First-principles data

When a two-dimensional crystal of TaWS3Te in Cm (number of layers: 2) is calculated with mBEEF (remark: doubtful), the WF is 6.01 eV.
When the (110) surface of PtAu3 in Pmmm (11.6 Å film) is calculated with HSE06, the calculated electronic band gap is 0.00 eV.
We ran AM05 on the (10-10) surface of Y3PTe2 in P-3m1 (14.3 Å film) and found that its electronic DOS in a window of about ±0.2 eV centered on the Fermi energy is 0.543 states/eV per atom.
When a neutral N interstitial in MgZr9In2 in P4/mmm (24-atom cell) is calculated with SOGGA11, the electronic DOS in a window of about ±0.4 eV centered on the Fermi energy is 0.952 states/eV per atom.
We ran r2SCAN on Zr on the Hf site (ZrHf) in Hf2TiCN2 in P-3m1 (1 of 8 replaced) and found that its electronic DOS in a window of about ±0.4 eV centered on the Fermi energy is 0.326 states/eV per atom.
When Co on the Ni site (CoNi) (site 1 of 2) in Ni4ZnO8 in R-3m (1 of 8 replaced) is calculated with r2SCAN+rVV10 (remark: not the ground state; doubtful), the ΔE_sub is 0.07 eV.
We ran r2SCAN+SOC on a (111)-oriented Hf6Al2N surface in Fm-3m (film thickness 5.0 Å) (remark: doubtful: it includes the strain energy of another functional's geometry) and found that its surface formation energy is 1.94 J/m².
When ZrTi2V2N5 in I4/mmm is calculated with r2SCAN+SOC, the electronic DOS in a window of about ±0.2 eV centered on the Fermi energy is 0.560 states/eV per atom.